Computed values

DFT (r2SCAN) run on Mg5HfAu6 (space group C2/m), (100) surface, 20.9 Å film finished: specific surface energy = 0.89 J/m²
hybrid DFT (HSE06) run on MgLaYAl intermetallic (space group F-43m), (110) facet, d_slab = 10.6 Å (remark: doubtful: it includes the strain energy of another functional's geometry) finished: specific surface energy = 1.03 J/m²
HISS run on TiRh4Al5 (space group P4/mmm), (110) surface, 4.2 Å film (remark: doubtful: it includes the strain energy of another functional's geometry) finished: specific surface energy = 2.21 J/m²
PET-MAD-S 1.6 (machine-learned potential) run on RhAl3 intermetallic (space group P63/mmc), (0001) facet, d_slab = 11.6 Å finished: specific surface energy = 1.62 J/m²
hybrid DFT (HSE06) run on NaAsS2(100) (space group C2/c), d_slab = 13.2 Å finished: specific surface energy = 0.24 J/m²
hybrid DFT (HSE06) run on ZrNb4Mn5 intermetallic (space group P4/mmm), (110) facet, d_slab = 6.5 Å (remark: doubtful: it includes the strain energy of another functional's geometry) finished: specific surface energy = 1.28 J/m²
WC run on strontium copper germanide SrCu3Ge2 (space group C2/m), (110) facet, d_slab = 7.8 Å (remark: doubtful: it includes the strain energy of another functional's geometry) finished: specific surface energy = 1.33 J/m²
DFT (r2SCAN) run on CdHgTe2 (space group Pnma), (001) surface, 12.0 Å film (remark: doubtful: it includes the strain energy of another functional's geometry) finished: specific surface energy = 0.28 J/m²